MgAu3Al2 (P4/mmm) by r2SCAN -> reflectance (450 nm) 81 %, reflectance (550 nm) 82 %, reflectance (633 nm) 81 %, reflectance (650 nm) 81 %
CaRuAsF (P4/nmm) by r2SCAN -> electrons per atom (filled shells, F 2p) 5.8, band centre from the Fermi level (filled shells, F 2p) -7.02 eV
NbV4Ni4P4 (I4/m) by r2SCAN -> elastic constant (C16) -8.8 GPa
Fe3RhIr3 (P63/m) by r2SCAN -> states at the Fermi level 0.74 per eV per atom
CaRhAs2 (Pnma) by r2SCAN -> volume 20.3 Å³/atom
TiCrGe (I4/mmm) by r2SCAN -> resistivity times mean free path along worst axis 26.7 ×10⁻¹⁶ Ω m²
LiBaClF2 (Cmcm) by r2SCAN shifted to the HSE06 gap -> refractive index at 589 nm (along a) 1.64, refractive index at 589 nm (along b) 1.64, refractive index at 589 nm (along c) 1.62
HfIr2Cu (P4/mmm) by r2SCAN -> energy of formation -0.64 eV/atom
C12H8CuN5S2 (P-1) by r2SCAN+rVV10 -> energy above hull 280 meV/atom, cohesive energy 5.09 eV/atom, density 1.82 g/cm³
Tl3In(AsO4)2 (C2/m) by r2SCAN -> mean electron mass 1.10 m_e
Sr10Al4Si6O (Immm) by HSE06 -> calculated band gap 0.00 eV
Ba2GeIr3O12 (R-3m) by HSE06 -> calculated band gap 0.00 eV